DFT results

According to PBEsol, CdHgMg<sub>2</sub>Te<sub>4</sub> (space group P3m1) has a lowest zone-center optical phonon frequency (negative if imaginary) of 21.00 1/cm.
At the MVS level, Co2Pt8ZnCd (space group I4/mmm) shows a magnetization M of 0.51 Bohr magnetons per atom.